Calculated properties

Q: What does SevenNet-0 (machine-learned potential) give for ordered In$_{0.25}$Al$_{0.75}$P$_{0.5}$As$_{0.5}$ [R3m]?
A: The volume is 23 Å³/atom.

Q: What does DFT-PBEsol give for In$_3$O$_6$Sc [R$\bar{3}$] (lattice parameters set to Y$_3$ScO$_6$ values)?
A: The lowest optical phonon at the zone centre (negative if imaginary) is 87.32 cm⁻¹, the mean electronic relative permittivity is 5.160, the long-wavelength refractive index (mean over directions) is 2.272 and the birefringence (extraordinary less ordinary index) is -0.059.

Task: estimate the PET-OMAD-S (machine-learned potential) result for BiS$_3$Sc [R3c] (uniaxial strain ε = +0.8% along [1$\bar{1}$00]).
Answer: lowest optical phonon at the zone centre (negative if imaginary) 56.35 cm⁻¹

Task: estimate the DFT (LDA) result for Au$_2$InSb [Pm].
Answer: density of states within about 0.2 eV of the Fermi level 0.403 states/eV per atom and mean Fermi velocity 8.958 10⁵ m/s

Q: What does DFT-PBEsol give for BaPbS$_2$ [Pm]?
A: The hole mass (harmonic mean over directions) is 0.401 m_e, the shear modulus (Hill average) is 16.37 GPa, the Young's modulus (Hill average) is 42.97 GPa, the Poisson's ratio (Hill average) is 0.312 and the longitudinal speed of sound in a polycrystal is 3.230 km/s.

Q: What does PBEsol+DMFT give for Br$_6$NbV [I4/mmm]?
A: The largest lasting moment of a d shell in the paramagnet is 2.890 μB and the largest instantaneous moment of a d shell is 3.020 μB.

Task: estimate the hybrid DFT (HSE06) result for GePdSi [Pmn2$_1$].
Answer: bulk modulus 130 GPa

Q: What does hybrid DFT (HSE06) give for NiSi$_3$Ta$_8$ [P422]?
A: The energy of formation is -0.6 eV/atom.

Task: estimate the PET-OMat-S (machine-learned potential) result for N$_3$Ta$_2$Zr [P$\bar{6}$2c].
Answer: energy of formation -1.3 eV/atom

Q: What does DFT (LDA) give for ordered ScAl$_{0.25}$Ga$_{0.75}$ [Cm]?
A: The density of states within about 0.2 eV of the Fermi level is 1.014 states/eV per atom.

Q: What does DFT (r2SCAN) give for WCu3 [P63/mmc] (on the lattice of WIr3)?
A: The density of states within about 0.2 eV of the Fermi level is 0.766 states/eV per atom.

Task: estimate the SCAN result for SnSiO4 [Cmmm] (+1% uniaxial strain along [001]).
Answer: calculated band gap 2.9 eV

Q: What does DFT-PBEsol give for BaMg$_5$P$_4$ [P$\bar{3}$m1]?
A: The energy of formation is -0.8 eV/atom.

Q: What does SevenNet-l3i5 (machine-learned potential) give for SrCdO2 [R-3m]?
A: The elastic constant C44 is 34.47 GPa, the Poisson's ratio (Hill average) is 0.345, the longitudinal speed of sound in a polycrystal is 4.679 km/s, the transverse speed of sound in a polycrystal is 2.278 km/s and the elastic Debye temperature is 305.6 K.

Task: estimate the OFR2 result for HfSe$_2$SnTe$_2$ [P$\bar{3}$m1] (-3.6% [0001] uniaxial strain, lateral dimensions fixed).
Answer: density of states within about 0.2 eV of the Fermi level 0.154 states/eV per atom

Q: What does PET-OMat-S (machine-learned potential) give for K2BeGeCl6 [R3]?
A: The bulk modulus is 8 GPa.

Task: estimate the DFT-PBEsol result for ordered Pb$_2$CdSe$_{2.5}$Te$_{0.5}$ [P$\bar{3}$m1] (-0.75% equibiaxial strain in (0001)).
Answer: lowest optical phonon at the zone centre (negative if imaginary) 29.33 cm⁻¹

Task: estimate the r2SCAN+D3(BJ) result for Te$_2$Zr [R$\bar{3}$m] (+2.4% [11$\bar{2}$0] uniaxial strain, lateral dimensions fixed).
Answer: density of states within about 0.2 eV of the Fermi level 0.179 states/eV per atom, mean Fermi velocity 3.926 10⁵ m/s, energy relative to the unstrained cell 4.163 meV/atom and uniaxial stress, positive in tension 1.697 GPa

Task: estimate the rVV10 result for Se$_4$TeTi [C2/m] (lattice parameters set to ZrTeSe$_4$ values).
Answer: lowest optical phonon at the zone centre (negative if imaginary) -92.79 cm⁻¹

Q: What does PET-OMAD-S (machine-learned potential) give for Al$_2$PdRu [Fm$\bar{3}$m] (lattice parameters set to Hf$_2$RuPd values) (remark: without LO-TO splitting)?
A: The top optical phonon is 194 cm-1.

Q: What does HSEsol give for In2S [C2/m]?
A: The density of states within about 0.2 eV of the Fermi level is 0.176 states/eV per atom.

Q: What does DFT-PBEsol give for Cu3BiS4 [P-43m]?
A: The bulk modulus is 79 GPa.

Task: estimate the WC result for HgSe [P4$_2$/mnm] (lattice parameters set to HgS values).
Answer: calculated band gap 0.0 eV
In experiments on unstrained HgSe (F-43m), the band gap is 0.0 eV (zero-gap material).

Q: What does PET-OMat-S (machine-learned potential) give for ordered Mg$_{0.375}$Cd$_{0.625}$S$_{0.625}$Te$_{0.375}$ [P3m1]?
A: The energy of formation is -0.8 eV/atom.

Task: estimate the DFT (LDA) result for CoSc$_4$ [P$\bar{1}$].
Answer: density of states within about 0.4 eV of the Fermi level 1.245 states/eV per atom

Task: estimate the GAM result for Pt3Ge2 [P-3m1].
Answer: energy of formation -0.3 eV/atom

Q: What does DFT-PBEsol give for ScTiRe4 [F-43m]?
A: The bulk modulus is 256 GPa.

Q: What does DFT-PBEsol give for GeHfO$_8$Ti$_2$ [Cmmm] (lattice parameters set to HfSn$_2$GeO$_8$ values)?
A: The calculated band gap is 1.6 eV.

Task: estimate the DFT-PBEsol result for Be2Hg4Se5Te [P3m1].
Answer: elastic constant C44 16.48 GPa, Poisson's ratio (Hill average) 0.363, longitudinal speed of sound in a polycrystal 3.154 km/s, transverse speed of sound in a polycrystal 1.463 km/s and elastic Debye temperature 166.7 K

Task: estimate the DFT (r2SCAN) result for InBi [F-43m].
Answer: density of states within about 0.4 eV of the Fermi level 0.087 states/eV per atom, shear modulus (Hill average) 16.58 GPa, Young's modulus (Hill average) 43.17 GPa, elastic constant C11 50.76 GPa, elastic constant C12 28.99 GPa and elastic constant C44 22.00 GPa

Task: estimate the DFT (LDA) result for AgCuTl2S4 [I-42m].
Answer: volume 23 Å³/atom

Task: estimate the DFT-PBEsol result for Mg3VO4 [P2/c].
Answer: mean electron mass 0.37 m_e